DFT results

## H-covered InN(000-1), reaction H* + H* → H2(g) (recombinative desorption) at two neighbouring top atoms (N-H and N-H), H on three top atoms in four, 1.30 nm² cell
r²SCAN+rVV10 results
remark: not checked against measurements; its electronic state is in doubt
energy change of reaction up to the adsorbed products: 4.67 eV
desorption energy of the gaseous product: 0.06 eV

## splitting of TiO(CH<sub>3</sub>CH(CH<sub>3</sub>)O)* into TiO* and CH<sub>3</sub>CH(CH<sub>3</sub>)O* on the N/Ti termination of TiN(100)
rev-vdW-DF2 results
remark: this method puts whole depositions too far uphill
reaction energy for separately adsorbed reactants and products: 1.43 eV

## formation of SiIOCH(CH<sub>3</sub>)<sub>2</sub>* and an adsorbed iodine atom from SiI<sub>2</sub>OCH(CH<sub>3</sub>)<sub>2</sub>* on silicon-terminated C49-type TiSi<sub>2</sub>(021) (Miller indices for a < c < b)
r²SCAN+rVV10//rev-vdW-DF2 results
remark: not checked against measurements
reaction energy for separately adsorbed reactants and products: -0.84 eV

## the reaction Al(acac)(CH3)* → Al(acac)* + CH3* on Ru(10-11), acac: acetylacetonate
rev-vdW-DF2 results
remark: this method puts whole depositions too far uphill
reaction energy for separately adsorbed reactants and products: -0.05 eV

## the reaction CCHCHCHC* → CHCHC* + CHC* on Al-terminated D023-ZrAl3(110)
rev-vdW-DF2 results
remark: not checked against measurements
reaction energy for separately adsorbed reactants and products: 0.30 eV

## CH<sub>3</sub>CCHCCH<sub>2</sub>_ads → CH<sub>3</sub>CCHCCH_ads + H_ads on aluminum-terminated Ni<sub>2</sub>Al<sub>3</sub>(10-11)
rev-vdW-DF2 results
remark: not checked against measurements
reaction energy for separately adsorbed reactants and products: -0.05 eV

## SiH<sub>3</sub>Cl* → SiH<sub>2</sub>Cl* + H* on the Si-terminated tetragonal MoSi<sub>2</sub>(112) surface with 1.8 C<sub>6</sub>H<sub>6</sub>/nm² preadsorbed, in-plane cell area 1.65 nm²
rev-vdW-DF2 results
remark: not checked against measurements; an adsorbed state may be short-lived
reaction energy for separately adsorbed reactants and products: -0.71 eV

## amorphous Si3N4 with 4.3 NH2 and 4.3 NH per nm², etch step (*N)SiF3 + HF(g) + H2O(g) → *NH + H2O(g) + SiF4(g) (HF breaking the last Si-N back bond, with H2O as the proton's relay; once the site has reacted with 2 HF), at the Si that starts bonded to F at 1.58, F at 1.58, F at 1.58 and N at 1.67 Å, whose 1.67 Å bond breaks, 1.16 nm² cell
HSE06-D3(BJ)//r²SCAN+rVV10 results
remark: not checked against measurements; its edge-sharing tetrahedra may be unusually reactive; one patch of a glass that a learned potential made; one site of one small amorphous model; the surface is metastable, as it has a lower form
reaction energy from separated reactants to separated products: 0.03 eV
E(adsorbed products) − E(separated reactants): -0.79 eV
energy to remove the two co-adsorbed product molecules to the gas phase: 0.83 eV

## Ge(001)-(2×1)-H surface, reaction SiH3(g) + H* → SiH4(g) (abstraction by a radical) at a surface Sn atom next to Ge, A = 2.56 nm² per surface cell
HSE06-D3(BJ)//r²SCAN+rVV10 with a ωB97M-V cluster correction results
remark: not checked against measurements
reaction energy from separated reactants to separated products: -1.26 eV
reaction energy to the adsorbed product state, referenced to the separated reactants, before desorption: -1.55 eV
desorption energy of the gaseous product: 0.29 eV

## the reaction Ni(EtCp)2* + O* → Ni(EtCp)* + cyclo[C(CH2CH3)(O)CHCHCHCH]* on Ni(111)
RPBE//rev-vdW-DF2 results
remark: this method puts whole depositions too far uphill
reaction energy for separately adsorbed reactants and products: -0.46 eV

## GeSe<sub>2</sub> (amorphous), reaction Ge-Se + HBr → Ge-Br + H-Se of one molecule with one Ge-Se bond, one site chosen for a low-lying TS, d(Ge–Se) = 2.39 Å, ∠Ge–Se–Ge = 103°, 4 Se on the attacked Ge, 2 Ge on the leaving Se
rev-vdW-DF2 on r²SCAN+rVV10 geometries results
remark: the same calculation in r2SCAN+rVV10 missed its lab check on reaction energies; a learned potential made the glass; counted from a lower form of the glass
energy of reaction from the separated gas molecule and glass, negative when energetically favored: 0.02 eV

## H<sub>2</sub>* + F* → HF* + H* on an Al/Ru-terminated RuAl(110) slab
rev-vdW-DF2 results
remark: not checked against measurements
reaction energy for separately adsorbed reactants and products: 0.74 eV

## densified amorphous SiO2, reaction Si-O + H2 → Si-H + H-O of one molecule with one Si-O bond, at one 1.65 Å bond picked for a low transition state, with the attacked Si bonded to 4 O, and the leaving O to 2 Si at an angle of 124° to the bond
r²SCAN+rVV10 results
remark: this method missed its lab check on reaction energies; the glass is a bond-switching model
energy of reaction from the separated gas molecule and glass, negative when energetically favored: 0.30 eV

## Al(CH<sub>3</sub>)Cl(a) → Al(CH<sub>3</sub>)(a) + Cl(a) on the Rh(100) facet
RPBE//rev-vdW-DF2 results
remark: this method puts whole depositions too far uphill
reaction energy for separately adsorbed reactants and products: -0.48 eV

## As<sub>2</sub>Se<sub>3</sub> (amorphous), reaction As-Se + HCl → As-Cl + H-Se of one molecule with one As-Se bond, at one 2.4 Å bond picked as typical, with the attacked As bonded to 3 Se, and the leaving Se to 1 Se and 1 As at an angle of 97° to the bond
PBE0-D3(BJ) on r²SCAN+rVV10 geometries results
remark: the same calculation in r2SCAN+rVV10 missed its lab check on reaction energies; a learned potential made the glass; includes a lasting rearrangement of the glass
energy of reaction from the separated gas molecule and glass, negative when energetically favored: 0.15 eV

## amorphous Si<sub>52</sub>N<sub>56</sub>H<sub>16</sub> (a model of Si-rich SiN:H at 13 at.% H concentration), reaction Si-H + NH3 → Si-NH2 + H2 of one molecule with one Si-H bond, attack at Si bearing 2 H and 2 N, leaving H attached to 1 Si, at one 1.49 Å bond selected for a low-energy TS
rev-vdW-DF2 on r²SCAN+rVV10 geometries results
remark: the same calculation in r2SCAN+rVV10 missed its lab check on reaction energies; the glass is a bond-switching model
E<sub>products</sub> − E<sub>reactants</sub> (free molecule and empty glass as reactants, byproduct removed to the gas phase): -0.66 eV

## surface reaction Mo(NH)(PF<sub>3</sub>)<sub>3</sub>(ads) → Mo(NH)(PF<sub>3</sub>)<sub>2</sub>(ads) + PF<sub>3</sub>(ads) on Mo/N-terminated β-Mo<sub>2</sub>N(001)
rev-vdW-DF2 results
remark: this method puts whole depositions too far uphill
reaction energy for separately adsorbed reactants and products: -0.05 eV

## GaN(0001), with three F for every four top Ga atoms, ligand transfer F* + Hhfac → hfac* + HF, which hands hfac to a top Ga atom (originally bonded to 3 N and 3 F), 1.40 nm² cell
ωB97M-V//r²SCAN+rVV10 results
remark: not checked against measurements; the polar slab has an unscreened field
net reaction energy including product desorption, relative to the separated reactants, for the lowest-energy surface form found: -1.50 eV

## the reaction CH3C(CH3)NCH* → CH3C(CH3)N* + CH* on Al-terminated NiAl(100)
optB88-vdW//rev-vdW-DF2 results
remark: not checked against measurements
reaction energy for separately adsorbed reactants and products: -1.06 eV

## reaction CH4* → CH3* + H* on Ni-terminated δ-Ni2Si(100) (axes b < a < c) precovered with 7.6 CH3 per nm², in-plane cell area 1.05 nm²
optB88-vdW//rev-vdW-DF2 results
remark: not checked against measurements; the layer rearranges into a higher form than its reference, and a lower one may exist; the search may have missed a lower arrangement of the layer
reaction energy for separately adsorbed reactants and products: 1.68 eV

## La<sub>2</sub>Si<sub>2</sub>O<sub>7</sub> (amorphous), reaction Si-O + HBr → Si-Br + H-O of one molecule with one Si-O bond, lowest identified by screening such bonds
r²SCAN on r²SCAN+rVV10 geometries results
remark: the same calculation in r2SCAN+rVV10 missed its lab check on reaction energies; a learned potential made the glass; the search is unsure in glasses with a metal
energy of reaction from the separated gas molecule and glass, negative when energetically favored: -0.15 eV

## surface reaction HCOOH(ads) → COOH(ads) + H(ads) on Ir(211) precovered with 1.6 ethylcyclopentadienyl groups per nm², in-plane cell area 1.82 nm²
RPBE//rev-vdW-DF2 results
remark: not checked against measurements
reaction energy for separately adsorbed reactants and products: -1.05 eV

## clean InP(110) slab, etch step (*Cl)(*PCl)InCl2 → the surface without it + InCl3(g) (InCl3 leaving; once the site has reacted with 3 Cl2), surface area of 1.47 nm² per cell
ωB97M-V//r²SCAN+rVV10 results
remark: not checked against measurements; it's only for a move to another site
ΔE to the adsorbed final state, prior to desorption: 0.00 eV

## TaBr* → Ta* + Br* on Si-terminated TaSi<sub>2</sub>(10-12) with 3.9 Cl/nm² precoverage, in-plane cell area 1.53 nm²
RPBE//rev-vdW-DF2 results
remark: this method puts whole depositions too far uphill; the layer rearranges into a higher form than its reference, and a lower one may exist; an adsorbed state may be short-lived
reaction energy for separately adsorbed reactants and products: 1.59 eV